DFT results

When F on O's site in TiGeO4 (space group P21/c) (site 4e at 0.16 0.19 0.36) is calculated with r2SCAN with HSE06 band edges (remark: further charges may be stable), the full width at half maximum of the emission band at 300 K for hole capture at charge 0 is 0.62 eV. When C vacancy in Mg2C3 (space group C2/m) (site 2a at 0 0 0, in the growth that favours it most) is calculated with r2SCAN with HSE06 band edges (remark: further charges may be stable), the defect formation energy with E_F halfway between the VBM and CBM is 1.81 eV. We ran r2SCAN+rVV10 on the neutral point defect Vac_{S} in monoclinic Si2SeS3 (space group Cm, No. 8) (2a position, fractional coordinates 0.12, 0, 0.91, sulfur-rich environment) and found that its energy of formation with atoms fixed at their unrelaxed positions is 3.34 eV and its ΔM_net is 0.0 μ_B. When the (110) surface of AgAlGe2O6 (space group C2/c) (ending in O over Ag, from the bulk band edges) is calculated with HSE, the ionization energy is 8.99 eV. When Se on Cl's site in Cs5Nb2S4Cl9 (space group Immm) (site 8l at 0 0.25 0.13) is calculated with HSE (remark: further charges may be stable), the transition level ε(0/-) measured from the VBM is 1.11 eV and the transition level ε(0/-) measured down from the CBM is 1.57 eV. When migration of the Ir vacancy in D019 MoIr3 (path: the easiest that leads in all three directions) is calculated with r2SCAN on a learned potential's paths, the migration barrier E_m for 3D percolation is 3.29 eV. We ran HSE on the (010) surface of Ba2Ca(HPO4)2(H2PO4)2 (space group P21/c) (ending in H over O, O, PO and H, from the bulk band edges) and found that its ionization energy is 8.19 eV. We ran r²SCAN on the tetragonal Y2FeGaC(1 0 0) surface (space group P4/mmm, No. 123) (YGa termination above YFeC and, on the other side, YFeC termination above YGa) and found that its mean specific surface energy is 1.28 J m⁻² and its mean direction-averaged surface stress (tensile positive) is 1.9 N/m. When the Ru–Sr exchange defect in tetragonal SrRuO3 (space group I4/mcm, No. 140) (charge: 0) is calculated with r²SCAN, the energy cost of swapping two nearby atoms is 5.54 eV. When the orthorhombic Mn2CoAl2B2(1 1 0) surface (space group Cmmm, No. 65) (Al termination above B) is calculated with r²SCAN, the surface energy σ is 2.74 J m⁻². We ran r²SCAN on a dilute P impurity in hexagonal Zr5SiSb3 (space group P63/mcm, No. 193) (remark: it replaces Si) and found that its dissolution enthalpy under solute-saturated conditions is 0.21 eV and its relaxation volume ΔV_rel is -0.8 Å³ per solute atom. We ran r2SCAN with HSE06 band edges on the point defect Nb_{Mo} in monoclinic Y2Mo4O15 (space group P21/c, No. 14) (reduced coordinates (0.12, 0.1, 0.16), position 4e) and found that its emission linewidth at 300 K for electron capture by the 0 charge state is 0.73 eV. We ran r²SCAN on a random substitutional alloy of B0.733Ni0.267As (space group F-43m, No. 216) and found that its mean first-shell distance R for B–As pairs is 2.08 Å and its mean first-shell distance R for Ni–As pairs is 2.26 Å. We ran r2SCAN with HSE06 band edges on the point defect Al_{Zn} in rhombohedral ZnSnF6 (space group R-3, No. 148) (under the most favorable growth conditions for the defect) (remark: further charges may be stable) and found that its defect formation energy with E_F halfway between the VBM and CBM is -1.11 eV. When the (100) surface of KAsOF4 (space group P21/c) (ending in K over F) is calculated with r²SCAN, the surface energy σ is 0.19 J m⁻². When the point defect H_{i} in half-Heusler VRuSb (under the most favorable growth conditions for the defect) is calculated with r2SCAN with HSE06 band edges (remark: further charges may be stable), the defect formation energy with E_F halfway between the VBM and CBM is 1.26 eV. We ran r2SCAN with HSE06 band edges on the point defect Zr_{Y} in hexagonal YF3 (space group P63/m, No. 176) and found that its full width at half maximum of the emission band at 300 K for hole capture at charge 0 is 0.82 eV. When the point defect Mg_{In} in tetragonal MgIn2SnAs4 (space group I-42m, No. 121) is calculated with r2SCAN+rVV10 with HSE06 band edges, the transition level ε(0/-) measured from the VBM is 0.03 eV and the transition level ε(0/-) measured down from the CBM is 0.89 eV. When Ga-vacancy-assisted migration of Ga-site Al in zinc-blende GaP (space group F-43m, No. 216) (charge state -3) is calculated with r²SCAN, the E_mig for 3D diffusion is 2.09 eV and the energy of the highest saddle point for an impurity jump is 1.87 eV. When the (001) surface of Sr2GaSbO6 (space group I4/m) (ending in GaSbO4 over Sr2O2 and, on the other side, ending in Sr2O2 over GaSbO4) is calculated with r²SCAN, the mean specific surface energy is 1.32 J m⁻², the occupied surface-state energy relative to the VBM is 0.33 eV, the onset of empty surface states below the bulk CB edge is 0.83 eV and the mean direction-averaged surface stress (tensile positive) is 2.1 N/m. When the orthorhombic RuSi2(0 0 1) surface (space group Cmce, No. 64) (a half-occupied layer of Si termination above Ru) is calculated with r²SCAN, the WF is 4.55 eV. We ran r2SCAN+rVV10 on trigonal CdI2 (space group P3m1, No. 156) and found that its single-layer electron affinity is 3.72 eV, its single-layer thickness (outermost atoms, center to center) is 3.44 Å, its single-layer strain on separation from the parent crystal is 0.0 %, its basal spacing of the crystal is 6.89 Å and its d_min (interlayer, atom to atom) is 4.24 Å. We ran r²SCAN on F on O's site next to interstitial O in HfZrO4 (space group Pc) (an ordered alloy) (remark: F_O–O_i(-1) has rearranged away from the named sites; the host may rearrange around F_O–O_i(-3)) and found that its transition level ε(-/3-) measured from the VBM is 4.43 eV. We ran HSE on Ag on Cd's site in AgCd2GaS4 (space group Pmn21) and found that its transition level ε(0/-) measured from the VBM is 0.49 eV and its transition level ε(0/-) measured down from the CBM is 1.73 eV. When the rhombohedral MgZnO2(11-20) surface (space group R-3m, No. 166) (MgZnO2 termination above MgZnO2, from the bulk band edges) is calculated with r²SCAN, the E_vac − E_CBM is 2.22 eV. When a neutral Se vacancy in Co2PdTa4Se12 (space group C2/m) (site 4i at 0.18 0 0.76, Se-rich) is calculated with r2SCAN+rVV10, the energy of formation with atoms fixed at their unrelaxed positions is 2.61 eV and the ΔM_net is 0.0 μ_B. When the point defect Vac_{Te} in cubic Cd8Te7Se (space group F-43m, No. 216) (4a (0, 0, 0)) is calculated with DD-RSH-CAM (remark: further charges may be stable), the transition level ε(2+/0) measured from the VBM is 1.07 eV and the transition level ε(2+/0) measured down from the CBM is 0.71 eV. We ran r²SCAN on Sc_{Al}–B_{Al} in wurtzite AlN and found that its minimum energy found with respect to the nearest pair for charge 0 and defect–defect distance 4.37 Å is 0.13 eV. We ran r2SCAN with HSE06 band edges on the point defect Zr_{La} in alpha-La2WO6 (2a (0, 0.04, 0)) (remark: further charges may be stable) and found that its full width at half maximum of the emission band at 300 K for hole capture at charge 0 is 0.66 eV. When the rhombohedral Sc7BCl12(21-31) surface (space group R3, No. 146) (Cl termination above Cl and Cl, from the bulk band edges) is calculated with r²SCAN, the ionization energy is 3.93 eV. When the cubic Nb6Ni16Si7(1 1 1) surface (space group Fm-3m, No. 225) (3 Nb termination above 3 Ni and, on the other side, 3 Ni termination above Ni2Si4) is calculated with r²SCAN, the mean specific surface energy is 2.62 J m⁻² and the mean direction-averaged surface stress (tensile positive) is 1.6 N/m. We ran r2SCAN+rVV10 with HSE06 band edges on Cs vacancy in CsTmS2 (space group R-3m) (remark: further charges may be stable) and found that its unpaired electron count at charge 0 is 1 and its unpaired electron count at charge -1 is 0.00.